tetragonal Cr-W compound Cr5W2 (space group #139) by vdW-DF2 => energy of formation 0.09 eV/atom
trigonal Ti-Nb-Cu compound Ti2Nb2Cu3 (space group #156) by GGA-PBEsol => energy of formation -0.05 eV/atom
tetragonal Ca-Sc-Pt compound CaSc2Pt3 (space group #123) by r²SCAN => energy of formation -1.22 eV/atom
tetragonal CuGeP2 (space group #122) by GGA-PBEsol => energy of formation -0.05 eV/atom
hexagonal ordered W0.5Mo0.5Co3 (space group #187) by GGA-PBEsol => energy of formation -0.12 eV/atom
cubic niobium selenide (Nb3Se) (space group #223) by PET-OMAD-S (machine-learned potential) => energy of formation -0.22 eV/atom
trigonal TiV3Si2C6 (space group #156) by GGA-PBEsol => energy of formation 0.08 eV/atom
tetragonal Mg-Ag-Al compound Mg4AgAl3 (space group #123) by PET-MAD-S 1.6 (machine-learned potential) => energy of formation -0.04 eV/atom
orthorhombic Nb-V-Pt compound Nb3VPt8 (space group #71) by TM (remark: doubtful: it includes the strain energy of another functional's geometry) => energy of formation -0.58 eV/atom
rhombohedral Ge6H12N3OP (space group #160) by r²SCAN+rVV10 => energy of formation -0.02 eV/atom
orthorhombic Mn-Cd-Ga compound Mn2Cd5Ga (space group #55) by HSE => energy of formation 0.02 eV/atom
orthorhombic Ta-Co-Ni compound TaCoNi2 (space group #38) by SevenNet-l3i5 (machine-learned potential) => energy of formation -0.35 eV/atom
In4GeSb2Te (space group I-42m) by SG4 => energy of formation -0.03 eV/atom
monoclinic AgAuGeO2 (space group #15) by SevenNet-0 (machine-learned potential) (remark: doubtful: it relaxed to a cell whose proportions differ from the given one's by over 8%) => energy of formation -0.52 eV/atom
orthorhombic In3Ga2AsSb4 (space group #44) by GGA-PBEsol => energy of formation -0.09 eV/atom
orthorhombic Pd-Au-Cu-Sn compound Pd6AuCu2Sn3 (space group #47) by SevenNet-0 (machine-learned potential) => energy of formation -0.39 eV/atom